Simulation summary

## Sc₂Ge₂Te₅ (#164), I_Te (next to 3 Sc), 1 in 20
r2SCAN meta-GGA results
remark: doubtful: it includes the strain energy of another functional's geometry
substitutional energy: 0.05 eV

## Ba3P4 (Cc), La substituting for Ba (site 2 of 2), 1 in 12
r2SCAN meta-GGA results
substitutional energy: 0.02 eV